compound & symmetry & case & functional & remark & result \\
\hline
intermetallic Ag$_{4}$Mg$_{5}$Tl & No. 123 & under biaxial strain of +1.5% in the (001) plane & vdW-DF3-opt2 & - & density of states within about 0.2 eV of the Fermi level 0.295 states/eV per atom \\
Al3 Ce1 Fe2 & P6/mmm & - & DFT (r2SCAN) & doubtful & density of states within about 0.4 eV of the Fermi level 1.016 states/eV per atom; largest spin moment on one atom 2.624 μB \\
rhodium gallium carbide (Rh$_{3}$GaC) & No. 221 & - & hybrid DFT (HSE06) & - & longitudinal speed of sound in a polycrystal 6.015 km/s; transverse speed of sound in a polycrystal 2.948 km/s; elastic Debye temperature 422.1 K \\
CsKCd2As2 & P3m1 & - & PET-OMat-S+D3(BJ) (machine-learned potential) & - & energy of formation -0.28 eV per atom \\
intermetallic TiMo$_{3}$ & No. 225 & - & DFT-PBEsol & - & bulk modulus 238 GPa \\
Cs2BaSn2Te4 & C2/m & - & hybrid DFT (HSE06) & - & calculated smallest direct gap 1.163 eV \\
intermetallic CrPd$_{4}$Au$_{3}$ & No. 139 & ISPIN = 1 & r²SCAN-L & - & density of states within about 0.4 eV of the Fermi level 1.228 states/eV per atom; energy relative to the ferromagnetic start 1401 meV per Cr atom \\
Al1 Ca3 F1 O4 & No. 140 & - & SevenNet-l3i5 (machine-learned potential) & - & elastic constant C44 57.80 GPa; Poisson's ratio (Hill average) 0.260; longitudinal speed of sound in a polycrystal 7.270 km/s; transverse speed of sound in a polycrystal 4.141 km/s; elastic Debye temperature 590.1 K \\
Al1 Ga2 P1 Se3 & No. 8 & - & hybrid DFT (HSE06) & - & mean distance from the P site to its 4 nearest neighbours 2.380 Å \\
sodium bismuth tin oxide (NaBiSn$_{2}$O$_{6}$) & No. 12 & - & mBJ & - & mean electron mass 0.56 electron masses \\
magnesium mercury zinc telluride (MgHg$_{2}$ZnTe$_{4}$) & No. 156 & - & PET-OMAD-S (machine-learned potential) & without LO-TO splitting & top optical phonon 258 cm⁻¹ \\
Cu2Bi2O2SSe & P4mm & - & TASK & - & hole mass (harmonic mean over directions) 0.753 m_e \\
Ag2 Cl6 K1 P1 & No. 146 & under biaxial strain of +3% in the (0001) plane & DFT-PBEsol & - & volume 27.0 Å³ per atom \\
intermetallic YTi$_{2}$Al$_{4}$ & No. 139 & - & PBEsol+DMFT & - & largest lasting moment of a d shell in the paramagnet 0.348 μB; largest instantaneous moment of a d shell 1.681 μB; mass enhancement of the quasiparticles 1.211 \\
intermetallic Ta$_{5}$Mn$_{4}$Fe & No. 123 & - & DFT (r2SCAN) & - & net moment 0.08 μB per atom \\
C$_{28}$H$_{26}$N$_{4}$S$_{4}$ & No. 2 & under an applied pressure of 1.5 GPa & r²SCAN+D3(BJ) & - & longest distance from S to its first shell of neighbours 1.749 Å; change in volume -9.536 % \\
rubidium molybdenum tungsten chloride (Rb$_{2}$MoWCl$_{12}$) & No. 166 & under biaxial strain of +3% in the (0001) plane & DFT (r2SCAN) & - & volume 29.6 Å³ per atom \\
B1 Ga3 N2 P2 & No. 156 & - & RPA@r²SCAN & - & energy of formation -0.33 eV per atom \\
intermetallic IrNiZn$_{6}$ & No. 25 & - & DFT-PBEsol & - & density of states within about 0.2 eV of the Fermi level 0.336 states/eV per atom; shear modulus (Hill average) 51.82 GPa; Young's modulus (Hill average) 139.1 GPa; Poisson's ratio (Hill average) 0.342; longitudinal speed of sound in a polycrystal 4.590 km/s; transverse speed of sound in a polycrystal 2.248 km/s \\
barium cobalt copper nitride (Ba$_{2}$CoCuN$_{2}$) & No. 47 & at the lattice parameters of Ca$_{2}$CoCuN$_{2}$ & BLYP & - & density of states within about 0.4 eV of the Fermi level 0.540 states/eV per atom \\
intermetallic Nb$_{4}$Zn$_{3}$ & No. 191 & - & r²SCAN+rVV10 & - & energy of formation -0.18 eV per atom \\
Cd2 S1 Sn1 Te2 & No. 12 & - & hybrid DFT (HSE06) & doubtful: it includes the strain energy of another functional's geometry & energy of formation -0.37 eV per atom \\
33R-SiC & R3m & -1.2% biaxial strain in the (10-10) plane & Vashishta (force field) & - & energy relative to the unstrained cell 4.091 meV/atom; mean in-plane stress, positive in tension -5.340 GPa \\
intermetallic SrMgAg$_{2}$In$_{2}$ & No. 164 & under biaxial strain of -0.5% in the (0001) plane & HSE12s & - & calculated band gap 0.00 eV \\